First-principles data

[G₀W₀@r²SCAN + r²SCAN relaxation energies] zinc orthostannate (Zn2SnO4) (space group P4_122, #91), Pd-on-Zn substitution (PdZn), site 4a, first coordination shell 6 × O, average site–O distance 2.13 Å (remark: less sure for a partly filled d or f shell; the host's gap may be too narrow; a doubtful quasiparticle; not converged with the cell's size; not checked against measurements): charge-state transition level (+/0) referenced to the VBM = 3.07 eV
[r2SCAN] amorphous In-Zn-O with In:Zn = 1:3, Zn atom (bonded to 4 O; 2.73 Å from the defect) at an O vacancy holding one H (charge -1; as H on metal; the missing O was bonded to 2 In and 1 Zn; nearest metals Zn at 1.9 Å, In at 2.1 Å, In at 2.2 Å, Zn at 2.6 Å and Zn at 2.9 Å) (remark: not checked against measurements; a learned potential made the glass; it may ionize in a larger cell; metals trap two of the electrons, and in HSE06 such forms are almost never as stable as charge +1; without the cell's charged background, about 0.2 eV higher per unit of positive charge; with the core hole its sign may differ): initial-state Zn 1s core-level shift (CLS) from the mean Zn binding energy in the defect-free film = 0.45 eV, ΔEB(Zn 1s, initial state) with respect to the same site in the defect-free cell = -0.01 eV
[G0W0@ωB97X-D3(BJ)//ωB97X-D3(BJ)] gaseous Ni(CO)2(SMe2), name: dicarbonyl(dimethyl sulfide)nickel (remark: not checked against measurements): binding energy of occupied level 13, counted from the highest, with levels of like energy grouped = 15.2 eV, binding energy of occupied level 14, counted from the highest, with levels of like energy grouped = 15.3 eV, binding energy of occupied level 15, counted from the highest, with levels of like energy grouped = 15.9 eV, binding energy of occupied level 16, counted from the highest, with levels of like energy grouped = 16.0 eV, binding energy of occupied level 17, counted from the highest, with levels of like energy grouped = 18.4 eV, binding energy of occupied level 18, counted from the highest, with levels of like energy grouped = 20.3 eV
[HSE06 ΔSCF on r²SCAN+rVV10 geometries] hydroxylated MgO(111), with 13.1 bridging OH per nm², F atom (bonded to W; one of 6 alike) of intact adsorbed WF6, coverage 1.09 per nm² (remark: not checked against measurements; at best metastable, as a reacted form is lower; a bond of the surface opens; less sure, as electrons probably drifted into a level that the hole pulls down): F 1s BE shift (reference: F attached to W in WF6 vapor) = -6.23 eV
[HISS] P on Si's site near the interface of SiO2 on Si(001) (model 3), at a depth of 3.4 Å in the Si from interface 1 (remark: one site in one model; the same calculation in HSE06 missed its lab check): +1/0 trap level above the silicon valence band edge = 1.38 eV
[rev-vdW-DF2] SiH4 adsorbed on Ru/Si-terminated CsCl-type RuSi(110) precovered with 2.1 tmm per nm², 0.97 nm² cell, tmm: trimethylenemethane (remark: it may split as it lands): closest Si(ads)–Ru(surf) contact = 2.42 Å, closest H(ads)–Ru(surf) contact = 1.68 Å, maximum Si–H bond distance in the adsorbate = 1.86 Å
[rev-vdW-DF2] hydroxylated m-HfO2(-111) with 2.3 terminal and 2.3 bridging OH groups per nm², band of the C-C stretch of CH2 bonded to C and Si (mixed with the rock of CH3 bonded to C; wag of CH2 bonded to C and Si; the higher in wavenumber of 2 such; one mode per cell) at the reacting site after the step O-H* + Si(nPr)Cl3 → O-Si(nPr)Cl2* + HCl, cell covering 1.3 square nanometres (remark: such values missed their lab check in r2SCAN+rVV10; the product may have lower forms): harmonic wavenumber = 1054 cm^-1
[PBEsol ΔSCF on r²SCAN+rVV10 geometries] partially F-terminated AlN(0001) (three F to every four top Al atoms), F atom (bonded to H, and to Al of the surface) of intact adsorbed HF, coverage 1.00 × 10¹⁴ cm⁻² (remark: not checked against measurements; the slab has an unscreened polarization field; partly dissociated, with a bond stretched by over 18%; a bond of the surface opens): F 1s BE shift (reference: F attached to H in HF vapor) = -1.41 eV
[optB86b-vdW] a stack of α-In2Se3-type In2S3 (fourfold side down), α-In2Se3-type In2S3 (fourfold side up) and α-In2Se3-type In2S3 (fourfold side up) (bottom to top) in AbBcA BaCcB CbAaC stacking, sites lettered from the bottom, anions in capitals (remark: not checked against measurements; rough, as the gap is nearly or fully closed; this method probably binds layers somewhat too strongly): interlayer binding energy per van der Waals gap = 19.70 meV/Å²
[RPBE] •Si≡Si_2O centre near the interface of Si(001)/SiO2/La:HfO2, 0.5 Å into the Si from interface 1, the upper (001) face of Si against SiO2, total charge 0, reaction: Si-H → bare Si + H in a nearby bond (remark: one path at one site in one model; the same calculation in HSE06 missed its lab check): forward barrier height = 2.71 eV, reverse barrier = 0.57 eV, energy of the final state relative to the initial state = 2.15 eV
[PBEsol on HSE06 geometries] HZO (HfZrO4) (space group Pc, #7), W–Y defect pair (WHf–YHf), polar orthorhombic phase, Hf and Zr in alternate (001) planes, charge 0, spin 1/2, about C1 symmetry, nucleus: O with 1 W at 2.07 Å, 2 Zr at 2.17 to 2.33 Å and 1 Hf at 2.29 Å, 2.07 Å from the atom with the most spin: ¹⁷O hyperfine coupling (Axx + Ayy + Azz)/3 = 1.61 MHz, anisotropic ¹⁷O hyperfine coupling constant b (A∥ = a + 2b) = -4.62 MHz, ¹⁷O CQ = -1.92 MHz, spin-up minus spin-down electron count in the atom's Voronoi cell = 0.043 electrons
[DD-PBE0 on HSE06 geometries] wurtzite GaN (space group P63mc), As on N's site next to Li on Ga's site, charge -1, spin 1/2, about C3v symmetry, nucleus: Ga with 4 N at 1.90 to 1.97 Å and 1 Li at 2.64 Å, 4.64 Å from the atom with the most spin, mean of 3 alike: ⁶⁹Ga quadrupole coupling constant = -10.7 MHz, spin-up minus spin-down electron count in the atom's Voronoi cell = 0.005 electrons